First-principles data

With DFT-HSE06, we obtain for FeGd3O6 [Cmc2_1] (remark: the magnetic order is undecided) a largest atomic moment of 6.88 μB, a magnetisation of 0.75 T and a lead of parallel spins over the best other order of -10 meV per magnetic atom. Calculations on BiLi2S3 [P-1] with DFT-r2SCAN yield a formation energy of -0.90 eV per atom. With G0W0 from r2SCAN, we obtain for Sr2P2S6 [P2_1/c] a least direct gap by G0W0 from r2SCAN of 5.10 eV and an excess of the least direct gap over the band gap by G0W0 from r2SCAN of 0.00 eV. Calculations on LaSb5O9 [Cm] with DFT-HSE06 yield a theoretical least direct gap of 3.53 eV.